When Rb2KHg2F7 (space group I4/mmm) is calculated with r2SCAN meta-GGA, the electron mass (in the ab plane) is 0.49 m_e and the electron mass (along c) is 0.74 m_e.

We ran r²SCAN+rVV10 on monoclinic UCaK2S4 (space group P2/m) and found that its electron mass (along a) is 2.0 m_e and its electron mass (along b) is 2.3 m_e.

When tetragonal Bi4Sr8H2O (space group I4/mmm) is calculated with r²SCAN+rVV10, the electron mass (in the ab plane) is 0.62 m_e and the electron mass (along c) is 1.1 m_e.

We ran r²SCAN+U on orthorhombic Co2MgAgF8 (space group Amm2) and found that its electron mass (along b) is 9.0 m_e and its electron mass (along a) is 12 m_e.